Task: estimate the r²SCAN molecular dynamics result for a PKA on the Si sublattice of cubic Si (Fd-3m) (144-atom simulation box at 0 K, one trajectory at recoil energy 11.9 eV, 4 bonded Si neighbours, knock-on along [-0.33 -0.95 -1] at 49° to the direction towards one of them, Si atom 3.7 Å forward along the recoil axis and 0.9 Å off it).
Answer: potential energy over the perfect crystal's (at 37.17 fs) 7.62 eV, potential energy over the perfect crystal's (at 57.37 fs) 9.27 eV and potential energy over the perfect crystal's (at 85.28 fs) 10.54 eV